RhCp(C2H4)2/(CH3)3CNH2 thermal ALD process for Rh on Rh(111), doses: 10 Pa for 2 s then 100 Pa for 10 s, with 5 s purges; a mean-field microkinetic model on RPBE//rev-vdW-DF2 (worse than guessing on published processes) (remark: this model missed its lab check; the model has no sink for the precursor's carbon, so any that stays limits growth; no growth of Rh, with solid C favoured; that may be false, as this functional puts deposition too far uphill); net Rh loading per cycle at T = 400 °C 0.00 atoms/nm²